Formula & Space group & Case & Method & Cleavage energy [J/m2] \\
\hline
ordered GaTe$_{0.5}$Se$_{0.5}$ & No. 160 & free-standing 2D crystal, 3L & LDA & 0.18 \\